First-principles data

beta-Ag2Te (P21/c), (001) surface, 3.8 Å film | HSE06 | computed band gap: 0.48 eV [experiment: bulk Ag2Te (P21/c): band gap = 0.06 eV]
cuprite dicopper oxide(111) surface, 4.9 Å film | PBE+D3 (remark: doubtful: it includes the strain energy of another functional's geometry) | surface energy: 1.05 J/m²
VO2 (Pnma), (010) surface, 3.8 Å film | PBEsol | surface energy: 0.36 J/m²
TiNbRu2(110) surface (No. 123), 4.3 Å film | PBE | work function: 4.41 eV
Hf2TiSe4Te2 (No. 156) | PBE+D3(BJ) | formation energy: -1.10 eV per atom
ordered Ga0.25Al0.75Sb(11-20) surface (No. 160), 4.4 Å film | PBE | electron affinity: 3.70 eV
ordered HfSnSe1.5S2.5 (No. 8), freestanding sheet, 2 layers | PBE (remark: doubtful) | work function: 6.32 eV
ordered Ge0.5Si0.5O2 (No. 82), point defect Ga_Ge, 1 in 5 | PBEsol | net spin moment of the cell: 1 μB | largest spin moment on one atom: 0.105 μB
ordered Zr0.5Ti0.5AsBr (No. 10) | PBE+D3(BJ) | volume: 22.7 Å³ per atom
AuCu2Sn3 (C2/m), (110) surface, 4.1 Å film | PBEsol | work function: 4.38 eV
alpha-tin(II) sulfide(110) surface (No. 62), 7.6 Å film | PBE | surface energy: 0.28 J/m²
ordered NbAs0.5P0.5 (No. 1), point defect Ti_Nb (site 2 of 4), 1 in 12 | AM05 | computed gap between filled and empty levels: 0.000 eV